bismuthinite (Bi2S3) [Pnma], (201) surface, ending in S over 2 Bi, from the bulk band edges / HSE06 hybrid DFT / electron affinity: 4.00 eV